DFT results

Compound, Space group, Case, Functional, Remark, Seebeck coefficient at 300 K and a carrier concentration of 1e+18 cm⁻³ [μV/K], Seebeck coefficient at 300 K and a carrier concentration of 1e+19 cm⁻³ [μV/K], Seebeck coefficient at 300 K and a carrier concentration of 1e+20 cm⁻³ [μV/K], Seebeck coefficient at 300 K and a carrier concentration of 1e+21 cm⁻³ [μV/K]
Li2Sn(OH)6, P2_1/c, holes, HSE06 + SOC, "The holes are so heavy that they may hop rather than move in bands, which the calculation assumes", 730, 532, 336, 154